Computed values

## Sb₂TeS₅ (#63)
HSE06+D3 results
computed E_g: 0.54 eV

## Ag₂ZnGeTe₄ (#82), temperature: 300
r2SCAN+rVV10 results
r2SCAN-BTE phonon thermal conductivity at 300 K, maximised over all directions: 1.25 W/mK
r2SCAN-BTE orientationally averaged lattice thermal conductivity at 300 K in the isotopically pure limit: 1.25 W/mK
4ph scattering rate Γ_4ph normalised by the total rate for heat-carrying modes at 300 K (BTE with r2SCAN force constants): 26.1 %
phonon mean free path at 50% cumulative lattice thermal conductivity at 300 K (BTE, r2SCAN): 45.0 nm
lattice thermal conductivity along the a axis at 300 K from the Boltzmann transport equation with r2SCAN: 1.24 W/mK
r2SCAN lattice thermal conductivity κ_L in the b direction at 300 K from the phonon Boltzmann equation: 1.24 W/mK

## SrCa₃Al₂Ge₂O₁₂ (#160)
r2SCAN+rVV10 results
magnetic moment: 0.03 Bohr magnetons per atom

## CaAuO2 (Cmce)
r2SCAN meta-GGA results
volume per atom: 14.1 Å³ per atom

## Rh3Sn2Bi (P-62m), (0001) surface
r2SCAN meta-GGA results
WF: 4.25 eV

## Rb₃C₆F₂ (#164)
r2SCAN meta-GGA results
modulus of rigidity (G): 42 GPa
Young's modulus (Y): 104 GPa

## Bi₄WO₈Te (#30)
r2SCAN meta-GGA results
compression modulus: 65 GPa

## delafossite AuAlO₂ (#166), temperature: 300
Boltzmann equation in r2SCAN results
direction-averaged lattice contribution to the thermal conductivity at 300 K from Boltzmann transport theory at the r2SCAN level: 38.76 W/mK
300 K lattice thermal conductivity (LTC) in the lowest-κ direction from r2SCAN Boltzmann transport calculations: 35.51 W/mK
ratio of maximum to minimum directional lattice thermal conductivity at 300 K from the Boltzmann transport equation with the r2SCAN functional: 1.14
average phonon linewidth-to-frequency ratio at 300 K from the Boltzmann transport equation with r2SCAN: 0.79 %
off-diagonal share of the lattice thermal conductivity at 300 K from r2SCAN Boltzmann transport: 0.39 %

## Ti₆Sb₂N (#164)
r2SCAN meta-GGA results
√⟨v_F²⟩: 1.93 10⁵ m/s
plasma frequency along the a axis: 2.41 eV
plasma frequency along the b axis: 2.41 eV
c-axis plasma frequency: 2.53 eV

## LuHf3NiIr3Bi4 (R3m)
r2SCAN+rVV10 results
mass per unit volume: 13.92 g cm⁻³
energy relative to competing phases: 36 meV per atom
cohesion energy: 5.86 eV atom⁻¹

## Ba₆Sr₄Mg₂Ga₂OsTa₂W₃O₃₀ (#156)
r2SCAN+U results
volume per atom: 13.2 Å³ per atom

## In₂Te(011̄2) surface (#164)
r2SCAN+rVV10 results
surface energy γ: 0.44 J m-2